Crystal; Case; Theory; Remark; Result
amorphous form of In2O3; In atom (bonded to 6 O at 2.12 to 2.28 Å), pristine, quenched model 7; r2SCAN with semicore states; "such values missed their lab check, which had only other elements; a learned potential made the glass"; C_Q (e²qQ/h) of ¹¹⁵In 210 MHz
cubic yttrium sesquioxide; germanium-hydrogen pair (Ge_Y–H_i), charge -1, spin 1/2, on the Y site with 6 O at a mean 2.28 Å, about C1 symmetry, nucleus: Ge with 2 O at 1.92 to 1.93 Å, part of the defect and with the most spin; HSE; "this charge is never the stable one; the isotropic part lacks core polarization"; "⁷³Ge hyperfine principal value A1 (ordered by increasing magnitude) -21.1 MHz; ⁷³Ge hyperfine principal value A2 (ordered by magnitude) 69.4 MHz; principal component of A(⁷³Ge) with the largest absolute value 72.3 MHz"